In-Ga-Zn oxide (amorphous, 2:1:3 metal atomic ratio), Zn atom (bonded to 4 O; 3.13 Å from the defect) at an O vacancy holding one H (charge -1; as H on metal; the missing O was bonded to 1 In and 3 Zn; nearest metals In at 1.6 Å, Zn at 2.0 Å, Zn at 2.0 Å, Zn at 2.2 Å and Zn at 3.1 Å); HSE06 on r2SCAN geometries (remark: such values missed their lab check; a learned potential made the glass; it may ionize in a larger cell; metals trap two of the electrons, and in HSE06 such forms are almost never as stable as charge +1); ⁶⁷Zn NQCC (C_Q): 18.1 MHz
non-crystalline Ga-Zn oxide of metal composition Ga:Zn = 2:1, Zn atom (bonded to 4 O; 2.46 Å from the defect) at interstitial H (charge +1; as a hydroxyl; nearest metals Ga at 2.4 Å, Zn at 2.5 Å, Ga at 2.5 Å, Ga at 2.6 Å and Zn at 3.3 Å); HSE06 on r2SCAN geometries (remark: such values missed their lab check; a learned potential made the glass); ⁶⁷Zn NQCC (C_Q): 8.7 MHz
In-Ga-Zn oxide (amorphous, 1:3:6 metal atomic ratio), Zn atom (bonded to 4 O; 3.43 Å from the defect) at interstitial H (charge +1; as a hydroxyl; nearest metals Ga at 2.4 Å, Ga at 2.5 Å, Zn at 2.6 Å, Zn at 2.7 Å and Ga at 2.9 Å); DFT-r2SCAN (remark: such values missed their lab check; a learned potential made the glass); ⁶⁷Zn NQCC (C_Q): -15.0 MHz; electric field gradient asymmetry parameter: 0.42
amorphous In-Zn oxide (In:Zn = 1:5), Zn atom (bonded to 5 O; to 4 O without the defect; 3.71 Å from the defect) at an O vacancy holding one H (charge -1; as H on metal; the missing O was bonded to 2 In and 1 Zn; nearest metals In at 1.7 Å, Zn at 1.8 Å, In at 2.6 Å, Zn at 2.8 Å and In at 3.0 Å); DFT-r2SCAN (remark: such values missed their lab check; a learned potential made the glass; it may ionize in a larger cell; metals trap two of the electrons, and in HSE06 such forms are almost never as stable as charge +1); ⁶⁷Zn NQCC (C_Q): -12.0 MHz; electric field gradient asymmetry parameter: 0.72
non-crystalline In-Zn oxide of metal composition In:Zn = 5:1, Zn atom (bonded to 4 O; 2.70 Å from the defect) at an O vacancy holding one H (charge -1; as H on metal; the missing O was bonded to 3 In; nearest metals In at 1.7 Å, In at 1.9 Å, In at 2.3 Å, Zn at 3.0 Å and In at 3.8 Å); HSE06 on r2SCAN geometries (remark: such values missed their lab check; a learned potential made the glass; it may ionize in a larger cell; metals trap two of the electrons, and in HSE06 such forms are almost never as stable as charge +1); ⁶⁷Zn NQCC (C_Q): -23.6 MHz
amorphous In-Ga-Zn oxide (In:Ga:Zn = 5:1:6), Zn atom (bonded to 3 O; to 4 O without the defect; 3.60 Å from the defect) at interstitial H (charge -1; as a hydroxyl; nearest metals Zn at 2.3 Å, In at 2.5 Å, Ga at 2.8 Å, In at 3.0 Å and Zn at 3.2 Å); DFT-r2SCAN (remark: such values missed their lab check; a learned potential made the glass; it may ionize in a larger cell; metals trap two of the electrons, and in HSE06 such forms are almost never as stable as charge +1; includes a lasting rearrangement of the glass); ⁶⁷Zn NQCC (C_Q): 55.2 MHz; electric field gradient asymmetry parameter: 0.46
non-crystalline Ga-Zn oxide of metal composition Ga:Zn = 1:5, Zn atom (bonded to 4 O at 1.90 to 2.34 Å), sample 4, generated by quenching, no defect introduced; HSE06 on r2SCAN geometries (remark: such values missed their lab check; a learned potential made the glass); ⁶⁷Zn NQCC (C_Q): 23.2 MHz
non-crystalline In-Zn oxide of metal composition In:Zn = 1:1, Zn atom (bonded to 4 O; 2.62 Å from the defect) at interstitial H (charge -1; as a hydroxyl; nearest metals Zn at 2.5 Å, Zn at 2.6 Å, Zn at 2.7 Å, In at 2.9 Å and Zn at 3.2 Å); LAK on r2SCAN geometries (remark: such values missed their lab check; a learned potential made the glass; it may ionize in a larger cell; metals trap two of the electrons, and in HSE06 such forms are almost never as stable as charge +1); ⁶⁷Zn NQCC (C_Q): 16.1 MHz
non-crystalline Ga-Zn oxide of metal composition Ga:Zn = 1:1, Zn atom (bonded to 5 O; 3.63 Å from the defect) at an O vacancy (charge 0; the missing O was bonded to 1 Ga and 2 Zn; nearest metals Ga at 1.5 Å, Zn at 1.6 Å, Zn at 1.7 Å, Zn at 3.5 Å and Zn at 3.6 Å); HSE06 on r2SCAN geometries (remark: such values missed their lab check; a learned potential made the glass); ⁶⁷Zn NQCC (C_Q): -17.4 MHz
amorphous In-Zn oxide (In:Zn = 2:1), Zn atom (bonded to 4 O; to 5 O without the defect; 2.35 Å from the defect) at an O vacancy holding two H (charge 0; as two H on metals; the missing O was bonded to 1 In and 2 Zn; nearest metals Zn at 2.0 Å, In at 2.1 Å, Zn at 2.3 Å, In at 3.4 Å and In at 3.4 Å); HSE06 on r2SCAN geometries (remark: such values missed their lab check; a learned potential made the glass); ⁶⁷Zn NQCC (C_Q): 36.4 MHz
amorphous In-Zn oxide (In:Zn = 1:2), Zn atom (bonded to 4 O; 3.62 Å from the defect) at an O vacancy holding one H (charge -1; as H on metal; the missing O was bonded to 3 In and 2 Zn; nearest metals In at 1.8 Å, Zn at 2.1 Å, In at 2.3 Å, In at 2.8 Å and Zn at 2.9 Å); DFT-r2SCAN (remark: such values missed their lab check; a learned potential made the glass; it may ionize in a larger cell; metals trap two of the electrons, and in HSE06 such forms are almost never as stable as charge +1; the sign means little, as η is near 1); ⁶⁷Zn NQCC (C_Q): 5.4 MHz; electric field gradient asymmetry parameter: 0.97
In-Ga-Zn oxide (amorphous, 2:1:2 metal atomic ratio), Zn atom (bonded to 4 O; 3.69 Å from the defect) (the lower in coupling of 2 such) at an O vacancy (charge 0; the missing O was bonded to 1 In and 3 Zn; nearest metals Zn at 1.5 Å, In at 1.9 Å, Zn at 2.3 Å, Zn at 2.5 Å and Zn at 3.7 Å); LAK on r2SCAN geometries (remark: such values missed their lab check; a learned potential made the glass); ⁶⁷Zn NQCC (C_Q): -24.8 MHz
amorphous InGaZnO4, Zn atom (bonded to 4 O; 3.67 Å from the defect) at an O vacancy holding one H (charge -1; as H on metal; the missing O was bonded to 2 Ga and 1 Zn; nearest metals Ga at 1.5 Å, Ga at 1.5 Å, Zn at 2.0 Å, Zn at 3.8 Å and In at 3.8 Å); LAK on r2SCAN geometries (remark: such values missed their lab check; a learned potential made the glass; metals trap two of the electrons, and in HSE06 such forms are almost never as stable as charge +1); ⁶⁷Zn NQCC (C_Q): 30.7 MHz
non-crystalline Ga-Zn oxide of metal composition Ga:Zn = 1:2, Zn atom (bonded to 4 O; 3.35 Å from the defect) at an O vacancy holding one H (charge -1; as H on metal; the missing O was bonded to 1 Ga and 2 Zn; nearest metals Zn at 1.4 Å, Ga at 1.6 Å, Zn at 2.3 Å, Zn at 3.2 Å and Zn at 3.3 Å); HSE06 on r2SCAN geometries (remark: such values missed their lab check; a learned potential made the glass; metals trap two of the electrons, and in HSE06 such forms are almost never as stable as charge +1); ⁶⁷Zn NQCC (C_Q): 32.1 MHz
amorphous In-Ga-Zn oxide (In:Ga:Zn = 3:2:1), Zn atom (bonded to 4 O; 2.50 Å from the defect) at interstitial H (charge +1; as a hydroxyl; nearest metals Zn at 2.4 Å, In at 2.5 Å, Zn at 2.5 Å, Ga at 2.6 Å and Zn at 2.7 Å); DFT-r2SCAN (remark: such values missed their lab check; a learned potential made the glass); ⁶⁷Zn NQCC (C_Q): 29.9 MHz; electric field gradient asymmetry parameter: 0.46
amorphous In-Zn oxide (In:Zn = 1:3), Zn atom (bonded to 4 O; 2.66 Å from the defect) at interstitial H (charge +1; as a hydroxyl; nearest metals Zn at 2.2 Å, Zn at 2.3 Å, Zn at 2.5 Å, Zn at 2.7 Å and Zn at 2.7 Å); DFT-r2SCAN (remark: such values missed their lab check; a learned potential made the glass); ⁶⁷Zn NQCC (C_Q): 21.1 MHz; electric field gradient asymmetry parameter: 0.69
In-Ga-Zn oxide (amorphous, 1:3:2 metal atomic ratio), Zn atom (bonded to 4 O at 1.93 to 2.00 Å), sample 6, generated by quenching, no defect introduced; DFT-r2SCAN (remark: such values missed their lab check; a learned potential made the glass); ⁶⁷Zn NQCC (C_Q): 22.0 MHz; electric field gradient asymmetry parameter: 0.59
amorphous In-Ga-Zn oxide (In:Ga:Zn = 1:2:1), Zn atom (bonded to 4 O; 2.92 Å from the defect) at an O vacancy with one H 3.9 Å away (charge -1; as H on metal; the missing O was bonded to 2 Ga and 1 Zn; the metals nearest to the vacant site are Ga at 1.3 Å, Ga at 2.1 Å, In at 2.1 Å, Ga at 3.3 Å and Ga at 3.4 Å); DFT-r2SCAN (remark: such values missed their lab check; a learned potential made the glass; metals trap two of the electrons, and in HSE06 such forms are almost never as stable as charge +1); ⁶⁷Zn NQCC (C_Q): -23.9 MHz; electric field gradient asymmetry parameter: 0.64
In-Ga-Zn oxide (amorphous, 1:1:4 metal atomic ratio), Zn atom (bonded to 4 O; 2.55 Å from the defect) at interstitial H (charge -1; as H on metal; nearest metals Zn at 1.8 Å, Ga at 1.8 Å, Zn at 2.2 Å, Zn at 2.5 Å and Zn at 2.7 Å); LAK on r2SCAN geometries (remark: such values missed their lab check; a learned potential made the glass; usually not the lowest form at this charge; the sign means little, as η is near 1); ⁶⁷Zn NQCC (C_Q): -24.4 MHz
amorphous Ga-Zn oxide (Ga:Zn = 5:1), Zn atom (bonded to 4 O; 4.00 Å from the defect) at an O vacancy holding one H (charge -1; as H on metal; the missing O was bonded to 2 Ga and 1 Zn; nearest metals Ga at 1.6 Å, Ga at 1.6 Å, Zn at 2.3 Å, Ga at 2.9 Å and Ga at 3.1 Å); HSE06 on r2SCAN geometries (remark: such values missed their lab check; a learned potential made the glass; metals trap two of the electrons); ⁶⁷Zn NQCC (C_Q): -16.1 MHz